DFT results

1. reaction Ta(NH2)Cp(CO)3* → Ta(NH2)Cp(CO)2* + CO* on N-terminated ε-TaN(10-11): RPBE//rev-vdW-DF2 (remark: no saddle was found on the path) E_max(proposed path) − E(adsorbed reactant) 0.05 eV
2. zirconium (space group #194), C bound to a monovacancy, vacancies in thermal equilibrium, CH₄ and H₂ partial pressures of 1 bar each, neglecting compound formation: r2SCAN+rVV10 on rescaled r2SCAN geometries (remark: not checked against measurements; a site further from the vacancy may bind it more) log₁₀ c_eq (dissolved C atoms per host atom, T = 100 °C) -11.6, log₁₀ c_eq (dissolved C atoms per host atom, T = 400 °C) -3.7